First-principles data

PBE run on orthorhombic HfMoN2 (space group #59) finished: density of electronic states g(E) within roughly 0.2 eV on either side of the Fermi level = 0.158 states/eV per atom
LDA run on NbO2 (space group P63/mmc) finished: density of electronic states g(E) within roughly 0.2 eV on either side of the Fermi level = 0.725 states/eV per atom
PBEsol run on orthorhombic ordered NiGe0.5Si0.5 (space group #31), +0.75% uniaxial strain along [001] finished: density of electronic states g(E) within roughly 0.2 eV on either side of the Fermi level = 0.299 states/eV per atom, E(ε) − E(0) = 0.271 meV per atom, axial stress under uniaxial loading (tensile positive) = 0.763 GPa
BLYP run on tetragonal PbVO2S (space group #123) finished: density of electronic states g(E) within roughly 0.2 eV on either side of the Fermi level = 0.292 states/eV per atom, spin polarisation near the Fermi level = 88.87 %, maximum spin magnetic moment on a single atom = 1.086 μB
PBE run on tetragonal Nd2MnO4 (space group #139) (remark: doubtful) finished: density of electronic states g(E) within roughly 0.2 eV on either side of the Fermi level = 0.568 states/eV per atom, spin polarisation near the Fermi level = 45.13 %
PBE run on tetragonal HfNbO4 (space group #115) finished: density of electronic states g(E) within roughly 0.2 eV on either side of the Fermi level = 0.662 states/eV per atom
rSCAN run on cubic scandium monoantimonide (space group #225), on the lattice of ScBi finished: density of electronic states g(E) within roughly 0.2 eV on either side of the Fermi level = 0.144 states/eV per atom
PBE run on monoclinic PtPdNi2Ge4 (space group #6) (remark: doubtful: the average over energy may be far from the value at the Fermi level itself, and can even change the other way) finished: density of electronic states g(E) within roughly 0.2 eV on either side of the Fermi level = 0.348 states/eV per atom
r2SCAN+SOC run on Zr2Ta2Si3Ge (space group Pm) finished: density of electronic states g(E) within roughly 0.2 eV on either side of the Fermi level = 0.399 states/eV per atom
TPSS run on rhombohedral Li4AgInSi2 (space group #166), on the lattice of Li4AgInGe2 finished: density of electronic states g(E) within roughly 0.2 eV on either side of the Fermi level = 0.331 states/eV per atom
LDA run on rhombohedral ordered Si0.5Ge0.5 (space group #166), on the lattice of SiSn (remark: doubtful) finished: density of electronic states g(E) within roughly 0.2 eV on either side of the Fermi level = 0.036 states/eV per atom
PBEsol run on TiNbAlC (space group P-6m2), +1% biaxial strain in the (0001) plane finished: density of electronic states g(E) within roughly 0.2 eV on either side of the Fermi level = 0.361 states/eV per atom, E(ε) − E(0) = 3.078 meV per atom, direction-averaged in-plane stress σ_ip (positive for tension) = 3.402 GPa
PBEsol run on monoclinic ordered Sn2.5Ge1.5C (space group #8) (remark: doubtful) finished: density of electronic states g(E) within roughly 0.2 eV on either side of the Fermi level = 0.089 states/eV per atom
PBEsol run on LaYFe2O6 (space group P4/mmm) finished: density of electronic states g(E) within roughly 0.2 eV on either side of the Fermi level = 0.478 states/eV per atom, spin polarisation near the Fermi level = -59.43 %, maximum spin magnetic moment on a single atom = 2.418 μB
LDA run on rhombohedral FeZnTe2 (space group #160) (remark: not the ground state) finished: density of electronic states g(E) within roughly 0.2 eV on either side of the Fermi level = 1.352 states/eV per atom, average Fermi velocity = 1.329 10⁵ m/s, spin polarisation near the Fermi level = -78.24 %, maximum spin magnetic moment on a single atom = 3.100 μB
PBEsol run on rhombohedral Zr5C2N3 (space group #166), +2.4% biaxial strain in the (0001) plane, other dimensions held finished: density of electronic states g(E) within roughly 0.2 eV on either side of the Fermi level = 0.255 states/eV per atom, E(ε) − E(0) = 25.45 meV per atom, direction-averaged in-plane stress σ_ip (positive for tension) = 13.34 GPa
r²SCAN run on ReSeTe, two-dimensional structure finished: density of electronic states g(E) within roughly 0.2 eV on either side of the Fermi level = 0.758 states/eV per atom
TPSS run on A15 V3Ge (space group #223), +2% uniaxial strain along [111] finished: density of electronic states g(E) within roughly 0.2 eV on either side of the Fermi level = 1.472 states/eV per atom
r²SCAN run on monoclinic ordered Sn0.5Si1.5GeC (space group #6) finished: density of electronic states g(E) within roughly 0.2 eV on either side of the Fermi level = 0.035 states/eV per atom
WC run on trigonal TaSiC2 (space group #156) finished: density of electronic states g(E) within roughly 0.2 eV on either side of the Fermi level = 0.220 states/eV per atom
PBE run on Ba3Cu2As4 (space group C2/m) finished: density of electronic states g(E) within roughly 0.2 eV on either side of the Fermi level = 0.562 states/eV per atom
PBEsol run on InAuO (space group Cmme), -2% biaxial strain in the (100) plane finished: density of electronic states g(E) within roughly 0.2 eV on either side of the Fermi level = 0.088 states/eV per atom, E(ε) − E(0) = 3.937 meV per atom, direction-averaged in-plane stress σ_ip (positive for tension) = -1.431 GPa
PBEsol run on cubic Ni3Ga (space group #225) finished: density of electronic states g(E) within roughly 0.2 eV on either side of the Fermi level = 0.772 states/eV per atom, average Fermi velocity = 3.102 10⁵ m/s
LDA run on orthorhombic AuAg3 (space group #65) finished: density of electronic states g(E) within roughly 0.2 eV on either side of the Fermi level = 0.276 states/eV per atom
r²SCAN run on trigonal HfTaMoC3 (space group #156), +1.5% shear strain between [1-100] and [11-20] finished: density of electronic states g(E) within roughly 0.2 eV on either side of the Fermi level = 0.387 states/eV per atom, E(ε) − E(0) = 1.622 meV per atom, shearing stress = 3.040 GPa
MS2 run on CaC6 (space group Pm-3m), on the lattice of CaB6 finished: density of electronic states g(E) within roughly 0.2 eV on either side of the Fermi level = 0.322 states/eV per atom
r²SCAN run on fluorite-type lutetium dihydride (space group #225), -3% biaxial strain in the (001) plane finished: density of electronic states g(E) within roughly 0.2 eV on either side of the Fermi level = 0.179 states/eV per atom, average Fermi velocity = 7.723 10⁵ m/s, E(ε) − E(0) = 11.03 meV per atom, direction-averaged in-plane stress σ_ip (positive for tension) = -5.269 GPa
optB88-vdW run on tetragonal hafnium silicon telluride (space group #129) finished: density of electronic states g(E) within roughly 0.2 eV on either side of the Fermi level = 0.227 states/eV per atom
LDA run on trigonal BiNb2SbS4 (space group #164), -0.5% biaxial strain in the (0001) plane finished: density of electronic states g(E) within roughly 0.2 eV on either side of the Fermi level = 0.252 states/eV per atom
MS2 run on hexagonal TaMo3As4 (space group #187), -1% uniaxial strain along [0001] finished: density of electronic states g(E) within roughly 0.2 eV on either side of the Fermi level = 0.382 states/eV per atom
r²SCAN run on orthorhombic TiVGe4 (space group #22), -2.4% biaxial strain in the (001) plane, other dimensions held finished: density of electronic states g(E) within roughly 0.2 eV on either side of the Fermi level = 0.347 states/eV per atom
PBE run on rhombohedral InB3P4 (space group #160), at 3 GPa finished: density of electronic states g(E) within roughly 0.2 eV on either side of the Fermi level = 0.201 states/eV per atom